Calculated properties

| crystal | method | lattice energy [kJ/mol] | molar volume [cm³/mol] | density [g/cm³] |
|---|---|---|---|---|
| SiHCl3 | VASP (PBE-TS) | 42.5 | 79.3 | 1.71 |